Computed values

NbAs2 (C2/m, #12), substitutional tungsten on the niobium site, 1 in every 16 substituted by DFT-r2SCAN (remark: doubtful) → substitution energy 1.53 eV
TiSnS2Se2 (P3m1), Sb substituting for Se (site 3 of 4), 1 in 16 by PET-OMat-S+D3(BJ) (machine-learned potential) → substitution energy 1.16 eV
Rb2LiCdF6 (Fm-3m, #225), substitutional sodium on the lithium site, 1 in every 4 substituted by DFT-r2SCAN → substitution energy 0.41 eV
BaAuZn2Ge (I4mm, #107), substitutional silver on the gold site, 1 in every 5 substituted by DFT-HSE06 → substitution energy 0.80 eV
cubic Cu3N, substitutional chlorine on the nitrogen site, 1 in every 8 substituted by DFT-PBEsol (remark: doubtful: two programs disagree under PBEsol) → substitution energy 0.29 eV
β-W, silicon on a lattice site (12-fold site), 1 in every 32 substituted by TPSS (remark: doubtful: it includes the strain energy of another functional's geometry) → substitution energy -0.02 eV
4H-SiC, substitutional tin on the carbon site (site 2 of 2), 1 in every 36 substituted by DFT-r2SCAN → substitution energy 8.65 eV
scheelite-type YVO4 (I41/a, #88), substitutional gold on the vanadium site, 1 in every 4 substituted by r2SCAN+rVV10 (remark: doubtful: it includes the strain energy of another functional's geometry) → substitution energy 12.49 eV
Gd2GeO5 (P21/c, #14), substitutional sodium on the germanium site, 1 in every 4 substituted by DFT-PBEsol → substitution energy 5.17 eV
MgScRhZn (F-43m, #216), substitutional platinum on the rhodium site, 1 in every 8 substituted by vdW-DF-cx → substitution energy -0.95 eV
CsCl-type NiAl, substitutional tungsten on the nickel site, 1 in every 16 substituted by SevenNet-0 (machine-learned potential) → substitution energy 1.69 eV
FeAl2 (P4/mmm, #123), substitutional ruthenium on the iron site, 1 in every 8 substituted by DFT (LDA) (remark: doubtful: it includes the strain energy of another functional's geometry) → substitution energy -0.20 eV